Computed values

The reaction Si-O + H2S → Si-SH + H-O of one molecule with one Si-O bond in glassy Si2N2O (site selected as typical, Si–O distance 1.61 Å, first shell of 1 O and 3 N for the attacked Si and 2 Si for the leaving O, Si–O–Si = 163°) was studied in PBE0-D3(BJ) on r²SCAN+rVV10 geometries (remark: barely checked against measurements; a learned potential made the glass; other bonds change too; probably about 0.2 eV too low, to judge by coupled cluster on molecules; the highest of 2 saddles; includes the molecule's move from another atom, where it may react more easily; a higher saddle may lie on the way), where its E_TS − E(lowest state of the molecule beside the bond) equals 2.52 eV. Within r²SCAN on HSE06 geometries, magnesium at the aluminum position in corundum (aluminum(III) oxide) (charge +1, spin 1, about C1 symmetry, nucleus: O with 4 Al at 1.88 to 2.04 Å, 7.21 Å from the atom with the most spin) is found to have a nuclear quadrupole coupling constant of ¹⁷O of -1.45 MHz and a Voronoi atomic spin population ρ of 0.193 electrons. Within PBE0-D3(BJ) on r²SCAN+rVV10 geometries, the reaction Si-Si + H2 → Si-H + H-Si of one molecule with one Si-Si bond in silicon-rich hydrogenated amorphous silicon nitride (SiN:H) with 13% H (modelled as Si52N56H16) (at one 2.26 Å bond picked for a low transition state, with the attacked Si bonded to 3 N and 1 Si, and the leaving Si to 3 N and 1 Si at angles of 96°, 109° and 122° to the bond) (remark: the glass is a bond-switching model) is found to have a calculated supercell bandgap at the Γ point prior to insertion of the molecule of 3.99 eV, a calculated Γ-point electronic gap of the cell in the initial state (molecule in place, not yet reacted) of 3.99 eV and a calculated zone-centre energy gap of the cell at the product geometry of 4.00 eV. The recoil ejection of HfCl3 from the surface of chlorinated monoclinic HfO2(-111), with 2.3 terminal Cl and 6.9 bridging Cl per nm² (kick along the outward normal to the group HfCl3 as a whole with ligands that it shared with its neighbours, which has 4 Hf-O and 5 Cl-Hf bonds to the surface and whose Hf lies 2.16 Å below the highest atom, 1.31 nm² cell at 0 K, one trajectory after a recoil of 17.21 eV) was studied in r²SCAN molecular dynamics (remark: may be off, as the trajectory didn't conserve energy well), where its pull-back force on HfCl3 at 160.53 fs equals 1.04 eV/Å, its pull-back force on HfCl3 at 199.53 fs equals 0.43 eV/Å, its pull-back force on HfCl3 at 238.53 fs equals 0.30 eV/Å, its pull-back force on HfCl3 at 280.53 fs equals 0.60 eV/Å, its pull-back force on HfCl3 at 325.53 fs equals -0.22 eV/Å and its pull-back force on HfCl3 at 370.52 fs equals -0.05 eV/Å.